Calculated properties

dissociative electron capture by gaseous Ga(O)H to give GaO⁻ and atomic hydrogen | B2GP-PLYP-D3(BJ)//ωB97X-D3(BJ) (remark: not checked against measurements) | thermochemical threshold at 0 K 0.42 eV
gaseous GeH2, name: germylene | ωB97M-V//ωB97X-D3(BJ) | Ge 4p character of the orbital vacated on vertical ionization 57 % | H 1s character of the orbital vacated on vertical ionization 20 % | Ge 4s character of the orbital vacated on vertical ionization 20 % | root-mean-square radius of the orbital emptied on vertical ionisation 1.6 Å
bare Ru(0001), (cyclopentadienyl)trimethoxohafnium adsorbed on a full inhibitor layer of acetic acid (bound by AcOH → C2H3O2* + ½ H2; 7.6 per nm²), 1.57 nm² cell | transition-state theory on optB88-vdW//r²SCAN+rVV10 (remark: not checked against measurements; with estimated vibrations) | log10 of the rate constant for non-dissociative desorption in s⁻¹ at 150 °C 11.4 | log10 of the rate constant for non-dissociative desorption in s⁻¹ at 250 °C 12.8
rock-salt GaN doped with 33.3 at.% Er (cation basis), fully relaxed, single Ga32Er16N48 SQS | r²SCAN+rVV10 (remark: not checked against measurements) | a-axis lattice parameter 4.517 Å
H2Se adsorbed on H-terminated Si(100)-(2×1) with one H per dimer atom, molecular adsorption, coverage 0.85 nm⁻² | r²SCAN+rVV10 | surface preparation energy (distortion to the adsorption geometry) 0.00 eV | distortion energy of the adsorbate, E_dist,ads 0.00 eV | adsorbate-surface interaction energy E_int at the adsorbed geometry -0.17 eV | nonlocal dispersion component of E_ads -0.13 eV | change in zero-point energy upon adsorption 0.02 eV | highest harmonic wavenumber of the adsorbate 2421 cm^-1
gas-phase reaction TiBr4 → TiBr3 + Br | r²SCAN+rVV10//PBE0-D3(BJ) (remark: not checked against measurements) | reaction enthalpy at 298 K 341.6 kJ mol⁻¹
Na in place of Pb at the 180° domain wall on (100) in tetragonal PbTiO3, with a and b clamped to SrTiO3, charge -1, defect at (0, 0, 0) of the non-polar parent's cell, one defect per 65 Å² of wall, wall moving held flat | PBEsol on r²SCAN+rVV10 geometries (remark: not checked against measurements) | E_b of the pristine domain wall (same wall area) 0.317 eV
aqueous-phase [Ag(HSO4)(H2O)3], roughly tetrahedral, singlet, ligand bound by 1 sulfuryl O, protonated at sulfuryl O; ligand, in any protonation state: sulfate | B3LYP-D4/C-PCM with no outer waters | bond length from Ag to the ligand's sulfuryl O 2.514 Å | minimum Ag–O(H2O) bond distance 2.292 Å | longest Ag–O(aqua) distance 2.578 Å
COS on trimethylsilylated α-cristobalite SiO2(101) (2.4 OSiMe3 and 2.4 OH per nm²), coverage 0.61 per nm², reacted: C2H3SO (with CH3 from the surface, on Si) | ωB97M-V//r²SCAN+rVV10 (remark: not checked against measurements; one of several forms of this termination; other products may be lower) | reactive adsorption energy relative to the gas-phase molecule (negative = exothermic) -0.91 eV
complexation equilibrium [CrF4(H2O)2]⁻(aq) + F⁻(aq) ⇌ [CrF5(H2O)]²⁻(aq) + H2O | LC-ωPBE-D3(BJ)/SMD//B3LYP-D4 with no outer waters (remark: the same calculation in ωB97M-V/SMD missed its lab check; the method's mean absolute error on like measurements is 8.8 log units) | base-10 logarithm of the binding constant K at 25 °C 9.1
GaN [P63mc, hexagonal], ordered alloy with aluminum at a site fraction x = 1/2 on the gallium sublattice, wurtzite-derived GaAlN2 cell in P3m1, no net charge, (0001) planes fully occupied by aluminum, shear loading along [-12-10] on (10-10), relaxed so that only the applied shear stress remains | r2SCAN meta-GGA | volumetric strain at a shear strain of 21% -1.6 % | volumetric strain at a shear strain of 24.5% -2.4 % | volumetric strain at a shear strain of 28% -3.3 % | volumetric strain at a shear strain of 31.5% -4.6 %
ferroelectric LiTaO3 [R3c, rhombohedral], Si-on-Li substitution (Si_{Li}) | r2SCAN meta-GGA (remark: this charge state isn't settled) | nearest-neighbour distance d_NN of Si (neighbour: O), charge +2 1.78 Å | displacement of Si from the lattice site in charge state +2 0.28 Å